Computed values

With G0W0@r²SCAN, we obtain for rubidium germanium chloride in P2<sub>1</sub>/m a calculated direct–fundamental quasiparticle gap difference (G₀W₀, electron–hole interaction neglected) of 0.01 eV.